Simulation summary

| crystal | case | method | remark | activation energy E_a measured from the adsorbed state [eV] |
|---|---|---|---|---|
| α-cristobalite SiO2(101) with a single-silanol density of 4.9 nm⁻² | reaction O-SiH2(NEt2)* + NH2 → O-SiH2(NEtCHMe)* + NH3 (hydrogen abstraction by a radical; following O-H* + SiH2(NEt2)2 → O-SiH2(NEt2)* + HNEt2; the grafted Si is bonded to one O of the surface), 1.63 nm² surface cell | r2SCAN+rVV10 | not checked against measurements; depends by tenths of an eV on whether the radical is hydrogen-bonded; depends on whether the radical takes a hydrogen bond | 0.32 |